Computed values

We ran LDA on V3Cr3Ge2 (R32) and found that its spin-fluctuation repulsion μs is 0.23.